Calculations on Hf(CN2)2 [Fddd, #70] with PBEsol yield a net magnetic moment of 0.0 μB/atom.
Calculations on hexagonal Mn3Ge [P6_3/mmc, #194] with r2SCAN yield a net magnetic moment of 0.7 μB/atom. In experiments on Mn3Ge (D0_22, I4/mmm), the saturation moment per atom is 0.23 μB (298 K, composition Mn3.4Ge).
Calculations on the (02-21) surface of LaBiAl2O6 [R3] with r2SCAN yield a surface energy of 1.3 J/m2.
With HSE06, we obtain for Ba2Ge [Fm-3m, #225] a calculated band gap of 0.3 eV.